Calculated properties

FeIr7 (space group Fm-3m, no. 225) | HSE06 hybrid DFT (remark: not the ground state) | heat of formation: -0.11 eV atom⁻¹
SnWO5 (space group Cm, no. 8) | DFT (PBEsol) | heat of formation: -1.83 eV atom⁻¹
La2TlTe (space group Cmcm, no. 63) | DFT (PBEsol) | heat of formation: -1.02 eV atom⁻¹
SrPbSSe (space group P4/mmm, no. 123) | DFT (PBEsol) | heat of formation: -1.33 eV atom⁻¹